{"compound": "amorphous In-Zn-O with In:Zn = 1:5", "system": "Zn atom (bonded to 4 O; 3.25 Å from the defect) at interstitial H (charge -1; as H on metal; nearest metals Zn at 1.6 Å, Zn at 1.7 Å, Zn at 2.9 Å, Zn at 3.2 Å and Zn at 3.2 Å)", "method": "LAK on r2SCAN geometries", "remark": "such values missed their lab check; a learned potential made the glass; usually not the lowest form at this charge; includes a lasting rearrangement of the glass", "C_Q (e²qQ/h) of ⁶⁷Zn [MHz]": 27.6}
{"compound": "amorphous Ga-Zn-O with Ga:Zn = 1:5", "system": "Zn atom (bonded to 4 O; 3.83 Å from the defect) at an O vacancy holding one H (charge -1; as H on metal; the missing O was bonded to 4 Zn; nearest metals Zn at 1.9 Å, Zn at 2.0 Å, Zn at 2.1 Å, Zn at 2.2 Å and Zn at 3.4 Å)", "method": "HSE06 on r2SCAN geometries", "remark": "such values missed their lab check; a learned potential made the glass; it may ionize in a larger cell; metals trap two of the electrons, and in HSE06 such forms are almost never as stable as charge +1", "C_Q (e²qQ/h) of ⁶⁷Zn [MHz]": 11.7}